Within rVV10, TeSeF [P-1] is found to have a formation energy per atom of -0.83 eV per atom. Ta2NbO6 [P42/mnm, no. 136] was studied in r²SCAN+D3(BJ), where its formation energy per atom equals -2.83 eV per atom. Within HISS, CsHO(110) surface [Pnma, no. 62] (9.2 Å film) is found to have an electron affinity of 0.60 eV. AgCu3(11-20) surface [R-3m, no. 166] (6.6 Å film) was studied in PBEsol (remark: doubtful), where its average DOS within approximately ±0.2 eV of the Fermi level equals 0.258 states/eV per atom. SrCo2GeP [I4mm, no. 107] was studied in HSE06, where its average DOS within approximately ±0.4 eV of the Fermi level equals 0.291 states/eV per atom. Within r2SCAN, CuTiGe(11-20) surface [P63mc, no. 186] (6.1 Å film) is found to have an electron work function of 4.52 eV. A two-dimensional crystal of ZrTi2Sn2Se10 [C2/m, no. 12] (2 layers) was studied in rVV10, where its cleavage energy Ecl equals 0.41 J/m2. Within TASK, Sr2SI2 [C2/m, no. 12] is found to have a computed band gap of 4.52 eV. AlN(110) surface [P42/mnm, no. 136] (16.8 Å film) was studied in PBEsol, where its valence band maximum below the vacuum level equals 5.74 eV. In the lab, AlN (P63mc) shows an ionisation energy of 9.5 eV (air-exposed epitaxial film, unchanged after sputter and anneal, synchrotron ARUPS). As substituting for Pb in PtPb2 [I4/mcm] (1 in 16) was studied in r²SCAN+rVV10, where its substitution energy equals 0.43 eV. Ge_{N} (site 3 of 3) in Y2C3N6 [C2/m, no. 12] (1 in 18) was studied in HSE06, where its computed largest energy gap near the Fermi level equals 1.601 eV, its computed E_LUMO − E_HOMO equals 1.601 eV, its net spin magnetic moment per cell equals 1 μB and its max. atomic spin moment ms equals 0.088 μB. Within r2SCAN, a neutral Te vacancy in a sheet of Zr2Se3Te (36-atom cell, from the pure elements) is found to have an E_form of 2.19 eV.